First-principles data

| Crystal | Case | Method | Remark | Result |
|---|---|---|---|---|
| reaction in which H₂SO₅ in water oxidizes the silicon–germanium bond of the SiGe model cluster SiH₃-GeH₃ | 3 further explicit waters, etchant at 1 mol/L, its parts already together, one-step oxidation | LC-ωPBE-D3(BJ)/SMD//B3LYP-D4 | this method missed its lab check; the change with temperature is unreliable; ωB97M-V's barriers for Ge and SiGe are far above those from measured etch rates | log10 of the Eyring rate constant per bond (s⁻¹) at 80 °C and 1 M preassociated etchant -10.4; log10 of the Eyring rate constant per bond (s⁻¹) at 130 °C and 1 M preassociated etchant -8.6 |
| water-induced Si–Si bond scission in the SiH₂(SiH₃)-SiH₃ cluster model of silicon in aqueous solution | no further explicit waters, etchant at 1 mol/L, direct path with no adduct | r²SCAN-D4/SMD//B3LYP-D4 | this method missed its lab check; the change with temperature is unreliable | log10(k_Eyring/s⁻¹) per bond at 80 °C in pure water -13.8; log10(k_Eyring/s⁻¹) per bond at 160 °C in pure water -9.7 |
| the aqueous cleavage of the In-N bond of InF2(H2O)-NHIn(OH)2(H2O) (a cluster model of InN) by H3PO4 | 3 further explicit waters, etchant at 1 mol/L, a path on which the metal first binds the new group | LC-ωPBE-D3(BJ)/SMD//B3LYP-D4 | this method missed its lab check; the change with temperature is unreliable; the metal has fewer neighbors than in many solids, so may react far more easily than its film; the metal may hold too few waters; ωB97M-V's barriers on metals are below measured ones; forms with a further bridge, which can be much lower, were left out | log10 k (Eyring, per bond, k in s⁻¹, 80 °C, 1 M etchant) 0.2; log10 k (Eyring, per bond, k in s⁻¹, 160 °C, 1 M etchant) 2.3 |
| hydrated HF and H₃O⁺ cleaving the Ge-Ge bond of GeH(GeH₃)₂-GeH₃, a cluster model of Ge | 3 further explicit waters, etchant at 1 mol/L, its parts already together, dissociative path | r²SCAN-D4/SMD//B3LYP-D4 | this method missed its lab check; the change with temperature is unreliable; ωB97M-V's barriers for Ge and SiGe are far above those from measured etch rates | log10 of the Eyring rate constant per bond (s⁻¹) at 80 °C and 1 M preassociated etchant -12.9 |
| Si(SiH₃)₃-H + F⁻ (aqueous Si-H cleavage, Si cluster model) | 4 further explicit waters, etchant at 1 mol/L, associative path | PBE0-D3(BJ)/SMD//B3LYP-D4 | this method missed its lab check; the change with temperature is unreliable | log10 k (Eyring, per bond, k in s⁻¹, 80 °C, 1 M etchant) -6.4 |
| nucleophilic attack by F⁻(aq) on the SiON model cluster Si(OH)₃-OSi(NH₂)₃ with rupture of the Si–O bond | 3 further explicit waters, etchant at 1 mol/L, associative path | r²SCAN-D4/SMD//B3LYP-D4 | this method missed its lab check; the change with temperature is unreliable | log10 k (Eyring, per bond, k in s⁻¹, 80 °C, 1 M etchant) 3.7 |
| aqueous-phase scission of the zirconium–oxygen bond in Zr(OH)₂F-OZr(OH)₃ (a molecular model for ZrO₂) by H₂O₂ (whose oxygen–oxygen bond stays intact) | 3 further explicit waters, etchant at 1 mol/L, a path on which the metal first binds the new group | ωB97M-V/C-PCM//B3LYP-D4 | this method missed its lab check; the change with temperature is unreliable; the metal has fewer neighbors than in many solids, so may react far more easily than its film; the metal may hold too few waters; ωB97M-V's barriers on metals are below measured ones; forms with a further bridge, which can be much lower, were left out | log10 k (Eyring, per bond, k in s⁻¹, 80 °C, 1 M etchant) 3.5 |
| hydrolysis of the Si–N bond in the SiCN cluster model SiF₃-N(CH₃)SiH₃ by H2O in aqueous solution | 3 further explicit waters, in pure water, associative path | r²SCAN-D4/SMD//B3LYP-D4 | this method missed its lab check; the change with temperature is unreliable; ωB97M-V's Si-N barriers are far below those from measured etch rates | log10(k_Eyring/s⁻¹) per bond at 80 °C in pure water 6.0; log10(k_Eyring/s⁻¹) per bond at 160 °C in pure water 5.8 |
| aqueous-phase rupture of the Si–O linkage in Si(OSiH₃)₃-OSiH₃, a cluster mimicking SiO₂, by OH⁻ in the presence of N(CH₃)₄⁺ | 3 further explicit waters, etchant at 1 mol/L, its parts already together, associative path | PBE0-D3(BJ)/SMD//B3LYP-D4 | this method missed its lab check; the change with temperature is unreliable | log10 of the Eyring rate constant per bond (s⁻¹) at 80 °C and 1 M preassociated etchant 2.6 |
| aqueous-phase rupture of the Ti–O linkage in Ti(OH)₃-OTi(OH)₃, a cluster mimicking TiO₂, by HF₂⁻ in the presence of NH₄⁺ | 3 further explicit waters, etchant at 1 mol/L, its parts already together, a path on which the metal first binds the new group | PBE0-D3(BJ)/SMD//B3LYP-D4 | this method missed its lab check; the change with temperature is unreliable; B3LYP-D4 and ωB97M-V disagree, so the saddle may be misplaced; the metal has fewer neighbors than in many solids, so may react far more easily than its film; the metal may hold too few waters; ωB97M-V's barriers on metals are below measured ones; forms with a further bridge, which can be much lower, were left out | log10 of the Eyring rate constant per bond (s⁻¹) at 80 °C and 1 M preassociated etchant 6.4 |
| the aqueous cleavage of the In-N bond of In(OH)F(H2O)-NHIn(OH)2(H2O) (a cluster model of InN) by acid hydrolysis with H3O⁺ | 3 further explicit waters, etchant at 1 mol/L, hydrolysis | r²SCAN-D4/SMD//B3LYP-D4 | this method missed its lab check; the metal has fewer neighbors than in many solids, so may react far more easily than its film; the metal may hold too few waters; ωB97M-V's barriers on metals are below measured ones; forms with a further bridge, which can be much lower, were left out | log10 k (Eyring, per bond, k in s⁻¹, 25 °C, 1 M etchant) -0.1 |
| H₃PO₄-mediated aqueous-phase cleavage of the Si-O bond at SiF₂-O in the ring SiF₂O(SiH₂O)₃, standing for SiO₂ | 3 further explicit waters, etchant at 1 mol/L, associative path | PBE0-D3(BJ)/SMD//B3LYP-D4 | this method missed its lab check; the change with temperature is unreliable | log10 k (Eyring, per bond, k in s⁻¹, 80 °C, 1 M etchant) 2.2; log10 k (Eyring, per bond, k in s⁻¹, 160 °C, 1 M etchant) 2.2 |